DFT results

amorphous Ga-Zn oxide (Ga:Zn = 2:1), O atom (bonded to 3 Ga and 1 Zn; to 2 Ga and 2 Zn without the defect; 2.22 Å from the defect) at an O vacancy (charge +2; the missing O was bonded to 2 Ga and 2 Zn; nearest metals Ga at 2.1 Å, Ga at 2.3 Å, Zn at 2.4 Å, Zn at 2.7 Å and Ga at 3.6 Å) / HSE06 on r²SCAN geometries (remark: such values missed their lab check; a learned potential made the glass) / oxygen-17 quadrupolar coupling C_Q: 3.17 MHz
amorphous mixed oxide of indium, gallium and zinc in the atomic proportions 1:2:1, O atom (bonded to 1 In and 2 Ga; 3.39 Å from the defect) at interstitial H (charge -1; as H on metal; nearest metals In at 1.7 Å, Ga at 2.5 Å, Ga at 3.1 Å, Ga at 3.1 Å and In at 3.2 Å) / DFT (r2SCAN) (remark: such values missed their lab check; a learned potential made the glass; usually not the lowest form at this charge) / oxygen-17 quadrupolar coupling C_Q: 5.78 MHz / η_Q: 0.07
amorphous In-Zn oxide (In:Zn = 2:1), O atom (bonded to 3 In and 1 Zn; 2.74 Å from the defect) at an O vacancy (charge +2; the missing O was bonded to 2 In and 1 Zn; nearest metals Zn at 1.5 Å, In at 2.1 Å, Zn at 2.7 Å, In at 2.9 Å and Zn at 3.1 Å) / DFT (r2SCAN) (remark: such values missed their lab check; a learned potential made the glass) / oxygen-17 quadrupolar coupling C_Q: -2.88 MHz / η_Q: 0.61
amorphous In-Ga-Zn oxide (In:Ga:Zn = 2:1:3), O atom (bonded to 2 In and 2 Zn; 3.88 Å from the defect) at interstitial H (charge -1; as a hydroxyl; nearest metals Ga at 2.3 Å, In at 2.7 Å, Zn at 2.7 Å, In at 2.9 Å and In at 3.0 Å) / LAK on r²SCAN geometries (remark: such values missed their lab check; a learned potential made the glass; the structure isn't a minimum in HSE06; it may ionize in a larger cell; metals trap two of the electrons, and in HSE06 such forms are almost never as stable as charge +1; the sign means little, as η is near 1) / oxygen-17 quadrupolar coupling C_Q: -1.99 MHz
gallium zinc oxide (amorphous, 5 Ga per 1 Zn), O atom (bonded to 3 Ga; 3.36 Å from the defect) at an O vacancy (charge +2; the missing O was bonded to 3 Ga; nearest metals Ga at 1.8 Å, Ga at 2.4 Å, Ga at 2.6 Å, Ga at 2.9 Å and Ga at 3.3 Å) / LAK on r²SCAN geometries (remark: such values missed their lab check; a learned potential made the glass; includes a lasting rearrangement of the glass) / oxygen-17 quadrupolar coupling C_Q: 5.04 MHz
amorphous In-Ga oxide (In:Ga = 1:5), O atom (bonded to 1 In and 2 Ga; 3.04 Å from the defect) (the higher in coupling of 2 such) at an O vacancy holding one H (charge -1; as H on metal; the missing O was bonded to 1 In and 2 Ga; nearest metals Ga at 1.4 Å, Ga at 1.6 Å, In at 2.4 Å, Ga at 2.8 Å and Ga at 3.4 Å) / DFT (r2SCAN) (remark: such values missed their lab check; a learned potential made the glass; metals trap two of the electrons, and in HSE06 such forms are almost never as stable as charge +1) / oxygen-17 quadrupolar coupling C_Q: 5.96 MHz / η_Q: 0.58
gallium zinc oxide (amorphous, 1 Ga per 1 Zn), O atom (bonded to 1 Ga and 2 Zn; 2.94 Å from the defect) at an O vacancy holding one H (charge -1; as H on metal; the missing O was bonded to 1 Ga and 2 Zn; nearest metals Ga at 1.7 Å, Zn at 2.0 Å, Zn at 2.3 Å, Zn at 2.8 Å and Ga at 3.6 Å) / DFT (r2SCAN) (remark: such values missed their lab check; a learned potential made the glass; it may ionize in a larger cell; metals trap two of the electrons) / oxygen-17 quadrupolar coupling C_Q: 5.12 MHz / η_Q: 0.20
indium zinc oxide (amorphous, 1 In per 2 Zn), O atom (bonded to 2 In and 2 Zn; 3.50 Å from the defect) at interstitial H (charge +1; as a hydroxyl; nearest metals In at 2.5 Å, In at 2.5 Å, In at 2.6 Å, In at 2.7 Å and In at 3.5 Å) / DFT (r2SCAN) (remark: such values missed their lab check; a learned potential made the glass; includes a lasting rearrangement of the glass) / oxygen-17 quadrupolar coupling C_Q: 1.16 MHz / η_Q: 0.88